Calculations on MoOCl4 adsorbed on a full inhibitor layer of ethanol (bound by EtOH → C2H5O* + ½ H2; 5.9 per nm²), less one molecule per cell, on pristine Mo(110) (lateral cell area 1.54 nm², under 10 Pa of gas) with transition-state theory on rev-vdW-DF2//r²SCAN+rVV10 (remark: not checked against measurements; the adsorbed precursor is ionized, so this holds only at about one per cell; the reference layer relaxed to a lower form; with estimated vibrations) yield a log10 θeq of the intact molecule at 400 °C, neglecting reactions of 0.0.
With DFT (r2SCAN), we obtain for an O atom (bonded to 3 In and 2 Zn; to 2 In and 2 Zn without the defect; 3.41 Å from the defect) at an O vacancy holding one H (charge +1; as H on metal; the missing O was bonded to 4 In; nearest metals In at 2.1 Å, In at 2.2 Å, In at 2.2 Å, In at 2.4 Å and Zn at 3.5 Å) in amorphous In-Zn oxide (In:Zn = 1:1) (remark: such values missed their lab check; a learned potential made the glass) a ¹⁷O quadrupole coupling constant (C_Q) of -2.20 MHz and an asymmetry ηQ of the quadrupole coupling tensor of 0.74.
Calculations on gaseous Mg(iPr-amd) (name: (N,N'-diisopropylacetamidinato)magnesium) with ωB97M-V//ωB97X-D3(BJ) (remark: not checked against measurements) yield an IE_v of 5.69 eV, an adiabatic ionisation potential (AIP) of 5.54 eV, an electron affinity (vertical) of 0.39 eV, an electron affinity (adiabatic) of 0.58 eV and a VDE of the anion of 0.67 eV.
Calculations on polar o-HfO2 co-doped on the cation sublattice with Gd (12.5%) and Ta (12.5%) (zero pressure, single Hf24Gd4Ta4O64 SQS realization, uniform (no nucleation or domain walls) switching via Pbcm with through-plane O displacement past the cations) with DFT-LDA (remark: not checked against measurements) yield a ΔEsw (switching barrier) of 140.8 meV per formula unit, a total energy change on polarization reversal with the dopant configuration frozen of 0.6 meV per formula unit and a ferroelectric polarization Ps along c, half of the total reversal 2P_s of 67.0 μC/cm².
Calculations on one ruthenium atom on an unsupported 1H-phase MoTe2 monolayer with one tellurium vacancy on the upper side (initial adsorption site, atom arriving from below) with r²SCAN+rVV10 yield a QB(Ru) of -0.10 e, a Ru magnetic moment (Hirshfeld) of 1.28 μB, a net magnetic moment (spin) of 2 μB, a nearest-neighbor Ru–Te distance of 2.49 angstrom and a nearest-neighbor Ru–Mo distance of 2.75 angstrom.
Calculations on Y on Al's site in α-Al2O3 (R-3c) (net spin 1 μB at charge +1 and 0 μB at charge 0) with hybrid DFT (HSE06) yield a ΔQ in the one-dimensional configuration coordinate diagram (+1/0) of 2.00 amu^½ Å and a ΔR_max between charge states +1 and 0 of 0.18 angstrom.
Calculations on the etch step (*C)3SiH + NF2(g) → (*C)3Si• + NHF2(g) (NF2• taking H) on 4H-SiC(0001), with one H on each top Si atom (0.98 nm² cell) with r²SCAN+rVV10 (remark: not checked against measurements; on the hexagonally stacked one of this polytype's two terraces) yield a ΔE_ads prior to reaction (< 0 when bound) of -0.11 eV, a ΣE(isolated products) − ΣE(isolated reactants) of 0.70 eV, a ΔE (separated reactants → adsorbed products) of 0.45 eV and a desorption energy of the gas-phase product of 0.25 eV.
Calculations on an O vacancy in amorphous In-Ga oxide (In:Ga = 1:5) (180-atom sample no. 3) with HSE06 (relaxed in HSE06) (remark: a learned potential made the glass; not checked against measurements; the RPA puts such levels lower in energy) yield a thermodynamic (+2/0) level measured downwards from the conduction band minimum, with the site optimized separately for each charge state of -0.06 eV.
Calculations on Ge on In's site next to interstitial F in bixbyite In2O3 (Ia-3) (in its lowest form at each charge) with hybrid DFT (HSE06) (remark: not checked against measurements) yield a P_min (q = 0), lowest principal value of the elastic dipole tensor Pij (P > 0 for expansion) of -9.6 eV, a second-largest principal component of the elastic dipole tensor for charge state 0 (positive if the defect expands the lattice) of -4.1 eV and a P1 in the 0 charge state (elastic dipole principal values ordered P1 ≥ P2 ≥ P3, positive for dilatation of the crystal) of -0.2 eV.
Calculations on the gas-phase ion-pair formation e⁻ + W(CO)4(PH3) → W(CO)4⁻ + PH3⁺ + e⁻ with B2GP-PLYP-D3(BJ)//ωB97X-D3(BJ) (remark: not checked against measurements) yield an Eth (thermochemical, 0 K) of 9.49 eV.
Calculations on MoO2Cl2 adsorbed on a full inhibitor layer of trimethoxy(phenyl)silane (bound by SiPh(OMe)3 + H* → SiC8H11O2* + CH4O; 2.1 per nm²) on amorphous SiO2 with 4.1 OH per nm² (1.45 nm² cell) with transition-state theory on ωB97M-V//r²SCAN+rVV10 (remark: not checked against measurements; one patch of a glass that a learned potential made; the slab has a lower form; with estimated vibrations) yield an Arrhenius activation energy of molecular desorption at 400 °C of 0.78 eV, a log10 of the molecular desorption rate constant in s⁻¹ at 250 °C of 10.4, a log10 of the molecular desorption rate constant in s⁻¹ at 400 °C of 12.1 and a log10 of the molecular desorption rate constant in s⁻¹ at 550 °C of 13.1.
Calculations on the gas-phase dissociation Ir(acac)(C2H4) → Ir(C2H4) + acac (acac: acetylacetonato) with ωB97M-V//ωB97X-D3(BJ) (remark: not checked against measurements) yield a ΔE_diss(0 K) of 3.66 eV.
Calculations on interstitial C at the coincidence interface of Pnma NiSi(010) with two sheets of graphene (one solute per 1.13 nm² of interface, 4:21 surface-cell match, rotation angle 12.6°, graphene under 2.4% and 1% in-plane strain) with RPBE+D4 (remark: the same calculation in r2SCAN missed its lab check; an idealized interface, with no sites tried inside the graphene) yield a per-solute change in Griffith work of fracture with the solute retained on the graphene surface (Rice-Wang theory, negative if embrittling) of 5.79 eV.
With transition-state theory on rev-vdW-DF2//r²SCAN+rVV10, we obtain for (tert-butyl)phosphine adsorbed on clean Si(100)-p(2×2) with buckled dimers (1.18 nm² surface unit cell) (remark: this method missed its lab check on desorption) an Arrhenius activation energy of molecular desorption at 250 °C of 1.48 eV, a log10 of the molecular desorption rate constant in s⁻¹ at 150 °C of -0.4, a log10 of the molecular desorption rate constant in s⁻¹ at 250 °C of 3.0, a log10 of the molecular desorption rate constant in s⁻¹ at 350 °C of 5.3 and a log10 of the molecular desorption rate constant in s⁻¹ at 450 °C of 6.9.
Calculations on polar orthorhombic (Pca21) Hf0.75Zr0.25O2 with Ga on 6.25% of the cation sites and compensating vacancies on 1.56% of the O sites (stress-free, one quasi-random Hf23Zr7Ga2O63 cell) with r²SCAN+rVV10 (remark: not checked against measurements) yield an isotropic aggregate bulk modulus, (KV + KR)/2 of 209 GPa and a shear modulus (Voigt–Reuss–Hill average) of 101 GPa.
Calculations on a pseudomorphic Mg film on monolayer WSe2 (1 atomic layer) with r²SCAN+rVV10 yield a work function Φ of 3.16 eV, a nearest-neighbour distance between first-layer atoms and substrate Se atoms of 2.83 angstrom and a surface-layer spin moment per atom, magnitude, from Hirshfeld analysis of 0.00 μB.